Computed values

clean Pt(111) surface, one impact of a neutral 6.8 eV Xe atom, incident angle 30° (0° = normal), undeflected path 1.91 Å from one Pt and 0.58 Å from a second, both in the top layer, sample at 0 K, depths referenced to the topmost host atom, negative outward by r2SCAN molecular dynamics (remark: one trajectory, not a mean) => shortest projectile–atom distance in the 161.7 fs snapshot 2.83 Å, shortest projectile–atom distance in the 197.7 fs snapshot 3.38 Å, shortest projectile–atom distance in the 233.7 fs snapshot 3.81 Å, shortest projectile–atom distance in the 269.7 fs snapshot 4.27 Å, shortest projectile–atom distance in the 305.7 fs snapshot 4.76 Å
bare Si(100), with buckled dimers (p(2×2)), one impact of a neutral 25 eV Ar atom, incident along the normal, on a line that passes 1.31 Å from Si 0.7 Å below the top and 0.90 Å from Si 1.4 Å below the top, slab at 0 K, depths below the host's highest atom, negative above it by r2SCAN molecular dynamics (remark: one trajectory, not a mean) => shortest projectile–atom distance in the 1.2 fs snapshot 3.77 Å, shortest projectile–atom distance in the 7.1 fs snapshot 3.17 Å, shortest projectile–atom distance in the 13 fs snapshot 2.59 Å, shortest projectile–atom distance in the 19.1 fs snapshot 2.07 Å, shortest projectile–atom distance in the 25.9 fs snapshot 1.72 Å, shortest projectile–atom distance in the 27.5 fs snapshot 1.71 Å